Calculated properties

formula & symmetry & functional & result \\
\hline
monoclinic Mo$_2$Os$_2$Ir$_5$Pt & C2/m & r2SCAN & bulk modulus 364 GPa \\
tetragonal Ag$_2$BeSiO$_4$ & I$\bar{4}$2d & r2SCAN & net magnetic moment 0.00 μB/atom \\
SrCe(AsO4)2 & I-4m2 & HSE06 & calculated least direct gap 3.09 eV \\
tetragonal Na$_3$Ga$_3$SiSe$_8$ & P4/nbm & r2SCAN & mean surface energy of the equilibrium shape 0.22 J/m²; share of the equilibrium shape on its main form of face 53 %; flatness of the equilibrium shape 1; elongation of the equilibrium shape 3.46; sphericity of the equilibrium shape 0.78; formation energy of a 5 nm particle -0.869 eV per atom \\
orthorhombic NiHf$_3$S$_6$ & Pnma & HSE06 & calculated least direct gap 1.35 eV; calculated band gap with spin-orbit coupling 1.28 eV \\
monoclinic SiC & C2/c & HSE06 & net magnetic moment 0.00 μB/atom \\
triclinic LiGeS$_2$ & P$\bar{1}$ & HSE06 & calculated least direct gap 3.02 eV; density 2.76 g/cm³ \\
hexagonal Nb$_9$B$_2$N$_8$ & P$\bar{6}$m2 & r2SCAN & volume 10.6 Å³/atom \\